Calculations on an O atom (bonded to 2 In, 1 Ga and 1 Zn; 3.43 Å from the defect) at an O vacancy holding two H (charge 0; as two H on metals; the missing O was bonded to 1 In, 1 Ga and 1 Zn; nearest metals Zn at 2.1 Å, In at 2.1 Å, Zn at 2.7 Å, Ga at 3.0 Å and Ga at 3.1 Å) in InGaZnO<sub>4</sub> quenched into the amorphous state at 3 K ps⁻¹ with r²SCAN (remark: such values missed their lab check; a learned potential made the glass) yield a ¹⁷O quadrupole coupling C_Q (eQV_zz/h) of 2.18 MHz and a η<sub>Q</sub> of 0.60.